calcium thorium niobium oxide CaThNb2O8 in C2 by r2SCAN meta-GGA => highest zone-centre vibrational wavenumber excluding the longitudinal-optical (LO) shift 806 cm^-1, frequency of the most intense Raman mode in the 700–1400 cm⁻¹ range 806 cm^-1, absolute Raman efficiency of the dominant line in the 700–1400 cm⁻¹ window 263.1 10⁻⁹ per cm and steradian, total Raman scattering efficiency in the 700–1400 cm⁻¹ range (excluding LO modes) 287.1 10⁻⁹ per cm and steradian, peak area of the strongest Raman mode in the 700–1400 cm⁻¹ region normalized to the area of the entire spectrum 22 %
rubidium gold phosphide RbAuP in P41212 by r²SCAN, of the electrons alone, at long wavelengths => n_max − n_min 0.131, optical index n 2.582
YZrAs2 in R-3m by linear response in PBEsol => total EPC strength 0.41
Heusler InAu2Pr by PBEsol, harmonic => lowest non-acoustic phonon frequency at Γ using the PBEsol functional (negative values denote imaginary modes) 67 cm^-1, PBEsol maximum zone-center phonon frequency without the nonanalytic term 128 cm^-1, minimum phonon wavenumber over wave vectors that double the unit cell (DFT-PBEsol, negative when imaginary) -8 cm^-1, PBEsol frequency of the most unstable phonon mode (negative, or 0 if no mode is imaginary) -8 cm^-1, maximum phonon frequency (PBEsol) 144 cm^-1
LuCl3 in P63/mmc by r²SCAN+D4 => formation energy from the elements -2.50 eV/atom [observed: LuCl3 (C2/m): formation enthalpy = -925.9 kJ/mol, or -2.399 eV/atom]
strontium magnesium gallium nitride SrMg2Ga2N4 in Cm by r2SCAN meta-GGA => average volume per atom 12.8 Å³ per atom
iridium gallium germanide Ir2GaGe3 in Cm by r2SCAN meta-GGA => theoretical density 11.20 g/cm³, cohesion energy 5.09 eV/atom, total DOS at the Fermi energy 0.272 per eV per atom
Pt-Be compound Pt2Be in I4/mmm by r2SCAN meta-GGA => theoretical density 17.44 g/cm³, E_hull (compound itself excluded from the hull) -11 meV atom⁻¹, cohesion energy 5.64 eV/atom, total DOS at the Fermi energy 0.33 per eV per atom
BaSbO2I in Cmcm by DD-r²SCANH with spin-orbit coupling => calculated band gap E_g 4.39 eV
NbCs2SbO6 in P21/m, temperature: 300 by Boltzmann equation in PET-OMAD, on a structure that the potential relaxed and DFT didn't => off-diagonal fraction κ_OD/κ_L at 300 K (phonon Boltzmann transport, MLFF) 29 %, relative weight of the four-phonon channel in the scattering of phonons that carry heat, from MLIP-based Boltzmann transport at 300 K 19 %, mean free path above which phonons carry half of the heat at 300 K (Boltzmann transport, machine-learned potential) 2.2 nm
CaBe2Ge2 in P-3m1 by r2SCAN meta-GGA => net magnetic moment μ 0.00 μB per atom
Mg-Hg-In compound MgHgIn in I4mm by r2SCAN meta-GGA => average volume per atom 22.6 Å³ per atom